Calculated properties

| compound | symmetry | system | theory | remark | A(⁹¹Zr) principal value (smallest in magnitude) [MHz] | ⁹¹Zr hyperfine interaction tensor eigenvalue of second-largest magnitude [MHz] | ⁹¹Zr principal hyperfine coupling constant of largest magnitude [MHz] |
|---|---|---|---|---|---|---|---|
| monoclinic zirconium oxide | No. 14 | complex of a Si atom occupying a Zr lattice site and a Si atom occupying a Zr lattice site (Si_Zr–Si_Zr), charge -1, spin 1/2, about C1 symmetry, nucleus: Zr with 7 O at 2.02 to 2.29 Å, 3.26 Å from the atom with the most spin | HSE06 | hardly checked against measurements for such a metal; this charge is never the stable one; much of the isotropic part may be the PAW potential's error; the isotropic part is numerically unsure by about 3 MHz; the orbital term is left out, and may be large; the isotropic part lacks core polarization | 12.9 | 20.3 | 26.0 |